Within PBE, a neutral P-site vacancy in SnPN3 in Amm2, orthorhombic (supercell size: 30 atoms) (remark: doubtful: the moment doesn't fit the electron count, so bands are partly filled on this k-mesh) is found to have a net spin moment of the cell of 4.842 μB and a largest spin moment on one atom of 0.938 μB.